DFT results

PET-MAD-S 1.6 (machine-learned potential) gives In4Ga2B2As7N (space group Cm) (middle pair) a defect pairing energy (negative when pairing is favourable) of -1.180 eV. HSE03 gives triclinic In7GeN6As2 (space group P1) (pair in the close arrangement) (remark: doubtful: it includes the strain energy of another functional's geometry) a defect pairing energy (negative when pairing is favourable) of -0.209 eV.